Calculated properties

## In₄GaP₂Sb₃ (R3m), uniaxial [0001] strain of +0.8%
PBE+D3(BJ) results
volume: 30.3 Å³ per atom

## manganese (Mn) (Im-3m)
DFT-PBEsol results
remark: not the ground state
magnetic moment: 0.76 μ_B/atom

## copper aluminum chromium sulfide CuAlCr₄S₈ (F-43m), biaxial ε_∥ = +0.75%, (001) plane
DFT-r2SCAN results
calculated VBM–CBM gap: 0.81 eV

## niobium tungsten hafnium selenide NbW₂HfSe₈ (Pmm2)
rev-vdW-DF2 results
volume: 21.8 Å³ per atom